{"compound": "intermediate of the gas-phase reaction CoCp(CO)2 + Si(OH)(OSiH3)3 → Co(OH)(CO)2 + Si(OSiH3)3(cyclo[CHCHCHCHCH])", "system": "singlet, with both the old and the new bonds, off the path; second reactant: a molecular model of a lone silanol; surface modeled: silica", "method": "ωB97X-D3(BJ)", "length of the Co–C bond that is cleaved in the reaction [Å]": 2.04, "Mayer bond index of the Co-C bond that the reaction cleaves": 2.39, "length of the Si–O bond that is cleaved in the reaction [Å]": 1.90, "Mayer bond index of the Si-O bond that the reaction cleaves": 0.71, "separation of the cobalt and oxygen atoms between which the reaction forms a bond [Å]": 2.00, "Mayer bond index of the Co-O bond that the reaction creates": 0.47}
{"compound": "amorphous In-Ga oxide (In:Ga = 1:1)", "system": "O atom (bonded to 2 In and 1 Ga at 1.87 to 2.12 Å), defect-free, quenched sample 5", "method": "r²SCAN", "remark": "such values missed their lab check; a learned potential made the glass", "electric quadrupole coupling constant C_Q of the O-17 nucleus [MHz]": 6.10, "EFG asymmetry parameter η": 0.47}
{"compound": "freestanding Hf0.5Zr0.5O2 membrane with (111) faces and 6 cation layers, derived from the polar oIII polymorph (Pca2_1)", "system": "polar axis c, Hf and Zr in alternate planes, with 1 × (OH⁻ added on the positive face and H⁺ added on the negative face), doped with 2 Y for Hf and 1 O vacancy per 45 Å² cell, dopants in the middle layers", "method": "LDA on r2SCAN+rVV10 geometries", "remark": "not checked against measurements; the doped film is only metastable", "solution energy relative to bixbyite Y2O3 and monoclinic HfO2 [eV per Y]": 0.213}
{"compound": "β-Ga2O3", "space_group": "C2/m", "system": "Zn–Li defect pair (Zn_Ga–Li_Ga), charge 0, spin 1/2, on the Ga site with 4 O at a mean 1.84 Å and the Ga site with 4 O at a mean 1.84 Å, about C1 symmetry, nucleus: Ga with 4 O at 1.82 to 1.87 Å, 1.87 Å from the atom with the most spin", "method": "HSE", "remark": "the isotropic part lacks core polarization", "gallium-69 contact hyperfine constant [MHz]": -75.4, "Ga-69 dipolar hyperfine constant A_dip (A∥ = A_iso + 2A_dip) [MHz]": 1.33}